{"formula": "C2H6Cl5SeTa", "sg": "Cmc21, No. 36", "case": "+2% biaxial strain in the (001) plane, other dimensions held", "xc": "rVV10", "calculated band gap Eg [eV]": 2.1}
{"formula": "MoAl8", "sg": "I4/mmm, No. 139", "xc": "DFT-HSE06", "calculated band gap Eg [eV]": 0.0}
{"formula": "Sc2AuAl4Ge2", "sg": "I4/mmm", "case": "on the lattice of Sc2NiAl4Ge2", "xc": "DFT-PBEsol", "calculated band gap Eg [eV]": 0.0}
{"formula": "Ni3Al5", "sg": "Cmmm, No. 65", "xc": "PBEsol+DMFT", "calculated band gap Eg [eV]": 0.0}
{"formula": "BaCu4Se3", "sg": "Cmcm, No. 63", "case": "+3% biaxial strain in the (100) plane, other dimensions held", "xc": "DFT-HSE06", "calculated band gap Eg [eV]": 0.8}
{"formula": "ilmenite-type zinc metatitanate", "case": "-0.5% uniaxial strain along [0001]", "experiment": "unstrained ZnTiO3 (R-3): band gap = 3.06 eV", "xc": "DFT-HSE06", "calculated band gap Eg [eV]": 4.8}
{"formula": "YPd2Al", "sg": "P63/mmc, No. 194", "xc": "BLYP", "calculated band gap Eg [eV]": 0.0}
{"formula": "PtSn", "sg": "Pm-3m, No. 221", "experiment": "PtSn (B8_1, P63/mmc): band gap = 0 eV (a metal, no gap)", "xc": "MS0", "calculated band gap Eg [eV]": 0.0}
{"formula": "C7H6ClNO4S", "sg": "P-1, No. 2", "case": "-1% uniaxial strain along [001]", "xc": "HSE12", "remark": "doubtful: the cell may not be fully relaxed", "calculated band gap Eg [eV]": 4.0}
{"formula": "Hg3ZnS2Se2", "sg": "Cmm2, No. 35", "case": "-3% uniaxial strain along [100]", "xc": "mBEEF", "remark": "doubtful: the gap is so narrow that the bands may be crossed or inverted", "calculated band gap Eg [eV]": 0.1}
{"formula": "Sr2PtAuGa12", "sg": "I4/mmm, No. 139", "case": "+3% biaxial strain in the (100) plane, other dimensions held", "xc": "HISS", "calculated band gap Eg [eV]": 0.0}
{"formula": "BaFeSb2O6", "sg": "R3, No. 146", "xc": "DFT-PBEsol", "calculated band gap Eg [eV]": 0.2}
{"formula": "Sn4GePb3", "sg": "P3m1, No. 156", "xc": "DFT (LDA)", "calculated band gap Eg [eV]": 0.0}
{"formula": "V3Co", "sg": "P63/mmc, No. 194", "xc": "DFT-PBEsol", "calculated band gap Eg [eV]": 0.0}
{"formula": "Pt3TeS3Se2", "sg": "P3m1, No. 156", "case": "-2% biaxial strain in the (0001) plane", "xc": "DFT (LDA)", "calculated band gap Eg [eV]": 0.0}
{"formula": "Ni4CuSn2Sb", "sg": "I4/mmm, No. 139", "xc": "r2SCAN+rVV10", "calculated band gap Eg [eV]": 0.0}
{"formula": "Y2ScAlN4", "sg": "C2/m, No. 12", "xc": "DFT-PBEsol", "calculated band gap Eg [eV]": 0.2}
{"formula": "TiCoSi", "sg": "Pnma, No. 62", "case": "-1% uniaxial strain along [100]", "xc": "LAK", "calculated band gap Eg [eV]": 0.0}
{"formula": "SbPbF7", "sg": "P-1, No. 2", "case": "at 4 GPa", "xc": "DD-RSH-CAM+SOC", "calculated band gap Eg [eV]": 7.4}
{"formula": "HfPdFeGa", "sg": "I-4m2, No. 119", "xc": "DFT-HSE06", "calculated band gap Eg [eV]": 0.0}
{"formula": "C5H3I2N", "sg": "Fmm2, No. 42", "xc": "r2SCAN+D3(BJ)", "calculated band gap Eg [eV]": 3.2}
{"formula": "ZnPb4Se2Te3", "sg": "C2/m, No. 12", "case": "on the lattice of ZnHg4Se2Te3", "xc": "DFT-HSE06", "calculated band gap Eg [eV]": 0.0}
{"formula": "RbKZnS", "sg": "F-43m", "xc": "DFT-HSE06", "calculated band gap Eg [eV]": 2.6}
{"formula": "K6Fe2O5", "sg": "Cm", "xc": "DFT-HSE06", "calculated band gap Eg [eV]": 2.7}
{"formula": "GdCoPb5", "sg": "P4/mmm", "case": "+2% biaxial strain in the (001) plane", "xc": "DFT-PBEsol", "calculated band gap Eg [eV]": 0.0}
{"formula": "TaCoSe5", "sg": "Cmcm", "xc": "HISS", "calculated band gap Eg [eV]": 0.0}
{"formula": "LiGeBiSe3", "sg": "P3m1, No. 156", "xc": "SCAN0", "calculated band gap Eg [eV]": 1.9}
{"formula": "LaC2", "sg": "C2/m", "case": "on the lattice of YC2", "experiment": "unstrained LaC2 (tI6 (CaC2 type), I4/mmm): band gap = 0 eV (a metal, no gap)", "xc": "DFT-r2SCAN", "calculated band gap Eg [eV]": 0.0}
{"formula": "Mg2ZrTaN4", "sg": "P2/m, No. 10", "xc": "r2SCAN+SOC", "calculated band gap Eg [eV]": 0.0}
{"formula": "YGe2", "sg": "P6/mmm, No. 191", "experiment": "YGe2 (Cc (tetragonal), I41/amd): band gap = 0 eV (a metal, no gap)", "xc": "DFT-HSE06", "calculated band gap Eg [eV]": 0.0}
{"formula": "C6H8N10O10", "sg": "P-1, No. 2", "xc": "HSE06+D3", "calculated band gap Eg [eV]": 3.6}
{"formula": "NaZn4As3", "sg": "P4/mmm, No. 123", "xc": "DFT-HSE06", "calculated band gap Eg [eV]": 0.8}